* Rb2Li2SnO4 (C2/m): SCAN me* 0.41 m_e
* Cd3AlB8 (P6/mmm): r²SCAN mass density 5.959 g/cm^3, avg. NN distance rNN 2.052 angstrom, lattice constant a 3.089 angstrom, unit cell dimension c 15.20 angstrom, ⟨dNN⟩ (Cd site, 12-fold coordination) 2.696 angstrom